Formula & Space group & Method & Result & experiment \\
\hline
Li$_2$CuO$_2$ (lithium copper oxide) & Immm & r2SCAN+rVV10 & crystallographic density D$_x$ 3.79 g/cm³; decomposition energy (negative if stable) -28 meV per atom; atomisation energy per atom 4.19 eV per atom & density = 3.68 g/cm³ (single crystal, X-ray diffraction) \\
Nb$_4$Co$_5$Ni$_2$Ga$_4$ intermetallic & I$\bar{4}$2m & r²SCAN & crystallographic density D$_x$ 8.66 g/cm³; decomposition energy (negative if stable) 42 meV per atom; atomisation energy per atom 4.99 eV per atom; density of states at the Fermi energy 0.25 per eV per atom & - \\
GeH3Cl & Cmc21 & r2SCAN+D4 & magnetization M 0.0 μ_B/atom & - \\
Na$_3$MnCr$_3$O$_8$ (sodium manganese chromium oxide) & R$\bar{3}$m & r2SCAN+U & volume per atom 11 Å³/atom & - \\
CsKVF$_7$ (cesium potassium vanadium fluoride) & P2$_1$/m & r2SCAN+U & V$_{avg}$ (vs. Li, lower cutoff 1.5 V) 3.22 V; capacity for lithium uptake on discharge to 1.5 V 264 mAh/g; volume change on Li uptake down to 1.5 V -2 % & - \\
PbIBr & Pnma & r²SCAN & clamped-ion permittivity ε$_∞$ computed with the r2SCAN functional 6.77 & - \\
Lu3CuAu2In3 & P-62m & r²SCAN & elastic shear modulus 49 GPa; Young's modulus 126 GPa & - \\
LiMnGeF$_7$ & C2 & r2SCAN+rVV10 & largest local moment 4.21 μB; μ$_{0M}$ 0.00 T; energy by which FM order is favored over the best competing order -1 meV per magnetic atom & - \\